- GaNbTi3 (P2_1/m, #11): DFT (r2SCAN) partial DOS of Ti 3d states at EF per eV and Ti atom 0.88, partial DOS of Nb 4d states at EF per eV and Nb atom 0.92, partial DOS of Ga 4s states at EF per eV and Ga atom 0.029, partial DOS of Ga 4p states at EF per eV and Ga atom 0.42
- Np2KCl8 (P-1, #2): r2SCAN+U partial DOS of Np 6d states at EF per eV and Np atom 0.024, partial DOS of Np 5f states at EF per eV and Np atom 2.10, partial DOS of Cl 3p states at EF per eV and Cl atom 0.048
- La4Pd2N (C2/m): DFT (r2SCAN) partial DOS of La 5d states at EF per eV and La atom 0.82, partial DOS of La 4f states at EF per eV and La atom 0.075, partial DOS of Pd 4d states at EF per eV and Pd atom 0.13, partial DOS of N 2p states at EF per eV and N atom 0.12
- Pt5Ni4 (C2/m, #12): DFT (r2SCAN) partial DOS of Ni 3d states at EF per eV and Ni atom 1.40, partial DOS of Pt 5d states at EF per eV and Pt atom 0.67